GeVTe3 (R-3), on the lattice of GeCrTe3 / r2SCAN+rVV10 / density of states within about 0.2 eV of the Fermi energy: 0.230 states/eV per atom / spin polarisation of the electronic states near the Fermi level: 94.13 % / largest local magnetic moment (spin contribution): 2.085 μB
orthorhombic Sc<sub>2</sub>NiAl (Pmm2, No. 25) / HISS / density of states within about 0.2 eV of the Fermi energy: 0.299 states/eV per atom / ⟨v<sub>F</sub>⟩: 5.561 10⁵ m/s